Computed values

| crystal | system | functional | remark | isotropic hyperfine coupling constant of ¹⁷⁷Hf [MHz] | ¹⁷⁷Hf anisotropic hyperfine parameter b (A∥ = a + 2b) [MHz] |
|---|---|---|---|---|---|
| monoclinic HfO$_2$ | Al dopant on a Hf site neighboring a Lu dopant on a Hf site, charge -1, spin 1/2, about C1 symmetry, nucleus: Hf with 7 O at 2.02 to 2.30 Å, 2.14 Å from the atom with the most spin | DD-PBE0 on HSE06 geometries | this charge is never the stable one; the isotropic part lacks core polarization | -22.3 | 0.91 |